First-principles data

With TASK, we obtain for an O vacancy with added 2 H near the interface of SiO2 on Si(001) (model 2) (0.8 Å into the Si from interface 1) (remark: one site in one model; a metastable level in HSE06; the same calculation in HSE06 missed its lab check) a +2/+1 CTL with respect to the VBM of Si of 0.03 eV and a -1/-2 CTL with respect to the VBM of Si of 0.86 eV.

Calculations on H_i close to the Si(111)–Si3N4 boundary (0.6 Å into the amorphous Si3N4 from interface 1, bonded to 1 N at charge +1, bonded to 1 Si at charge -1) with DFT (r2SCAN) (remark: one site in one model; one charge is only metastable; the glass itself may hold the carrier; its rebonding leaves an atom further out short of a bond; the same calculation in HSE06 missed its lab check) yield a 0/-1 CTL with respect to the VBM of Si of -0.09 eV.